Task: estimate the scalar-relativistic Hartree-Fock result for an isolated neutral F–Os atom pair (lowest electronic state found, relative to the separated-atom limit) (remark: not checked against measurements).
Answer: two-body interaction energy at 0.5 Å separation 1003.3 eV, two-body interaction energy at 0.6 Å separation 541.8 eV and two-body interaction energy at 0.7 Å separation 299.6 eV